At the DFT-r2SCAN level, a Ga atom (bonded to 4 O; 3.60 Å from the defect) at interstitial H (charge +1; as a hydroxyl; nearest metals Zn at 2.5 Å, Zn at 2.5 Å, In at 2.8 Å, Zn at 3.4 Å and In at 3.5 Å) in underdense amorphous InGaZnO4 of density 5.53 g/cm³ (remark: not checked against measurements; a learned potential made the glass; without the cell's charged background, about 0.2 eV higher per unit of positive charge; with the core hole its sign may differ) shows a Ga 1s XPS binding energy shift (initial-state approximation) referenced to the mean of all Ga sites in the defect-free film of 0.28 eV and an initial-state Ga 1s core-level binding energy shift relative to the same atom in the defect-free structure of 0.09 eV.